Calculations on the band of the symmetric C-H stretch of CH3 bonded to Al (one mode per cell) at the reacting site after the step AlMe2* → AlMe* + Me* (earlier: AlMe3 monomer dissociates at its bond to Me) on bare amorphous-InGaZnO4 surface (1.2 nm² cell) with DFT-PBEsol (remark: such values missed their lab check in r2SCAN+rVV10; one small patch, and a learned potential made the glass; the product may have lower forms) yield a harmonic wavenumber of 2945 cm-1. Calculations on the band of the torsion of CH3 bonded to N (mixed with the skeletal bend at Hf bonded to Ge and three N; Hf-N stretch of N bonded to two C and Hf; 5 modes per cell) at the reacting site after the step Ge-H* + Hf(NMe2)4 → Ge-Hf(NMe2)3* + HNMe2 on Ge(111) with 100% of its topmost atoms present as Ge–H (one H each) (1.2 nm² cell) with DFT-PBEsol (remark: the product may have lower forms) yield a harmonic wavenumber (intensity-weighted mean) of 314 cm-1. With rev-vdW-DF2, we obtain for the band of the bend of CH bonded to two C and Hf (the 5th highest in wavenumber of 5 such; 3 modes per cell) at the reacting site before the step O-Hf(C5H5)(OH)2* + H2O → O-Hf(OH)3* + CpH (earlier: HfCp(NMe2)3 binds at O-H and loses NMe2 as HNMe2, then H2O replaces the grafted group's NMe2 with OH, releasing HNMe2 (twice)) on α-cristobalite SiO2(101) with a single-silanol density of 4.9 nm⁻² (1.6 nm² cell) (remark: such values missed their lab check in r2SCAN+rVV10) a harmonic wavenumber (intensity-weighted mean) of 793 cm-1. With r2SCAN+rVV10, we obtain for the band of the antisymmetric deformation of CH3 bonded to C (4 modes per cell) at the reacting site after the step Ru(dmbd)(CO)3 → Ru(dmbd)(CO)2* + CO* (dmbd = 2,3-dimethylbutadiene) on clean Mo(110) surface (1.1 nm² cell) (remark: such values missed their lab check in r2SCAN+rVV10; the product may have lower forms) a harmonic wavenumber (intensity-weighted mean) of 1474 cm-1 and a harmonic wavenumber with D in place of H of 1055 cm-1. Calculations on the band of the Mo-Cl stretch of Cl bonded to Mo (mixed with the skeletal bend at Mo bonded to Cl and three O; one mode per cell) at the reacting site before the step O-H* + O-MoO2Cl* → (O)2MoO2* + HCl (earlier: MoO2Cl2 binds at O-H and loses Cl as HCl) on Si(100)-(2×1):H,OH (one of each per dimer, OH at the same end of every dimer in a row) (1.2 nm² cell) with r2SCAN+rVV10 yield a harmonic wavenumber of 449 cm-1 and a harmonic wavenumber with D in place of H of 456 cm-1. With r2SCAN+rVV10, we obtain for the band of the Hf-O stretch of OH bonded to two Hf (mixed with the bend of OH bonded to two Hf; the higher in wavenumber of 2 such; one mode per cell) at the reacting site before the step O-HfCl3* + H2O → O-HfCl2(OH)* + HCl (earlier: HfCl4 binds at O-H and loses Cl as HCl) on OH-covered monoclinic HfO2(-111) (2.3 terminal OH nm⁻², 2.3 bridging OH nm⁻²) (1.3 nm² cell) (remark: such values missed their lab check in r2SCAN+rVV10; less sure, as it couples to atoms that were held) a harmonic wavenumber of 605 cm-1. With rev-vdW-DF2, we obtain for the band of the symmetric N-H stretch of weakly hydrogen-bonded NH2 bonded to Si (one mode per cell) at the reacting site after the step N-H* + RuCp2 → N-Ru(C5H5)* + CpH on β-Si3N4(0001) with 6.0 NH2 and 6.0 NH per nm² (1.5 nm² cell) (remark: such values missed their lab check in r2SCAN+rVV10; the product may have lower forms) a harmonic wavenumber of 3337 cm-1. Calculations on a Sc–N defect pair (Sc_Mg–N_O) in rocksalt magnesium monoxide (charge 0, C4v symmetry, local vibrational mode: the only one, mainly a stretch of Sc-N) with DFT-r2SCAN (remark: its lab check passed, but had no case like this) yield a harmonic wavenumber of 753 cm-1 and a harmonic wavenumber (¹⁵N in place of ¹⁴N at the defect's N) of 737 cm-1. With r2SCAN+rVV10, we obtain for the band of the antisymmetric C-H stretch of CH3 bonded to Pt (6 modes per cell) at the reacting site after the step Pt(MeCp)Me3 → C9H15Pt* + H* (Pt(MeCp)Me3 dissociates at a C-H bond of the ring's methyl) on (2×2)-O/Ir(111), 0.25 ML in fcc hollow sites (1.0 nm² cell) (remark: such values missed their lab check in r2SCAN+rVV10; the product may have lower forms) a harmonic wavenumber (intensity-weighted mean) of 3112 cm-1, an anharmonic wavenumber (Morse estimate) of 2982 cm-1 and a harmonic wavenumber with D in place of H of 2307 cm-1. Calculations on the band of the symmetric C-H stretch of CH3 bonded to Si (the lower in wavenumber of 2 such; one mode per cell) at the reacting site after the step SiMe3(NMe2) → SiMe3* + NMe2* on bare GaN(10-10) surface with no adsorbates (1.0 nm² cell) with DFT-PBEsol (remark: the product may have lower forms) yield a harmonic wavenumber of 2890 cm-1. Calculations on a H–vacancy defect pair (H_i–V_Al) in θ-aluminium oxide [C2/m, #12] (charge -1, Cs symmetry, local vibrational mode: the only one, mainly a stretch of O-H) with DFT-r2SCAN yield a harmonic wavenumber of 3633 cm-1, a harmonic wavenumber (D in place of the defect's H) of 2644 cm-1 and a harmonic wavenumber (¹⁸O in place of ¹⁶O at an O 0.97 Å from the defect's H) of 3622 cm-1. Calculations on a Se–N defect pair (Se_S–N_S) in molybdenite (molybdenum(IV) sulfide) [P63/mmc, #194] (2H polytype, at the measured lattice, charge 0, C1 symmetry, local vibrational mode: the highest of 4) with DFT-HSE06 yield a harmonic wavenumber of 614 cm-1. Calculations on a S–O defect pair (S_C–O_C) in 4H-carborundum (4H polytype, charge 0, C1 symmetry, local vibrational mode: the only one, an asymmetric Si-O-Si stretch) with HSE06 at r2SCAN's lattice (remark: the structure may be metastable in r2SCAN) yield a harmonic wavenumber of 1036 cm-1. Calculations on an Y–C defect pair (Y_Zr–C_O) in baddeleyite (zirconium oxide) (charge +3, at a 3-fold site of O, C1 symmetry, local vibrational mode: the 2nd highest of 3, mainly a stretch of O-C) with PBEsol at r2SCAN's lattice (remark: its lab check passed, but had no case like this) yield a harmonic wavenumber of 1168 cm-1. With rev-vdW-DF2, we obtain for the band of the rock of CH3 bonded to Si (the highest in wavenumber of 3 such; 3 modes per cell) at the reacting site after the step SiMe3(NMe2) → SiMe3* + NMe2* on O-covered W(110) (2×1, 0.5 ML, threefold hollows) (1.1 nm² cell) (remark: such values missed their lab check in r2SCAN+rVV10; the product may have lower forms) a harmonic wavenumber (intensity-weighted mean) of 830 cm-1. With PBEsol at r2SCAN's lattice, we obtain for a B–As defect pair (B_Ga–As_Ga) in zincblende gallium monoarsenide [F-43m, #216] (charge 0, Cs symmetry, local vibrational mode: the 2nd highest of 3) a harmonic wavenumber (64-site cell, one k-point) of 523 cm-1. With RPBE at r2SCAN's lattice, we obtain for a H–In defect pair (H_i–In_Cd) in zincblende cadmium(II) telluride [F-43m, #216] (charge 0, C3v symmetry, local vibrational mode: the highest of 3, mainly a stretch of In-H) a harmonic wavenumber (64-site cell, one k-point) of 1538 cm-1. With DFT-PBEsol, we obtain for the band of the Ti-N stretch of N bonded to two C and Ti (one mode per cell) at the reacting site after the step Ti(NMe2)4 → Ti(NMe2)3* + NMe2* on clean Ru(0001) surface (1.0 nm² cell) (remark: such values missed their lab check in r2SCAN+rVV10; the product may have lower forms) a harmonic wavenumber of 545 cm-1. With PBEsol at r2SCAN's lattice, we obtain for a H–Ca defect pair (H_i–Ca_La) in rhombohedral lanthanum aluminum oxide (charge 0, C1 symmetry, local vibrational mode: the highest of 3, mainly a stretch of O-H) (remark: rough, as the stretch pulls hard on its neighbours) a harmonic wavenumber of 2971 cm-1. With DFT-PBEsol, we obtain for the band of the antisymmetric Rh-N stretch of NH bonded to N and two Rh (one mode per cell) at the reacting site after the step N2H4 → NHNH2* + H* (N2H4 dissociates at a bond to H) on clean Rh(111) surface (1.0 nm² cell) (remark: such values missed their lab check in r2SCAN+rVV10; the product may have lower forms) a harmonic wavenumber of 375 cm-1. Calculations on a N–Ag defect pair (N_O–Ag_Zn) in zincite (zinc monoxide) (charge +2, C1 but nearly Cs symmetry, local vibrational mode: the only one, mainly a stretch of O-N) with PBEsol at r2SCAN's lattice (remark: its lab check passed, but had no case like this) yield a harmonic wavenumber of 1316 cm-1. With RPBE at r2SCAN's lattice, we obtain for a Si–N defect pair (Si_In–N_O) in bixbyite indium sesquioxide (charge +4, C1 symmetry, local vibrational mode: the 2nd highest of 6 found about its light atoms, mainly a stretch of O-Si) (remark: its lab check passed, but had no case like this; the defect has a further local mode, which wasn't calculated) a harmonic wavenumber of 968 cm-1.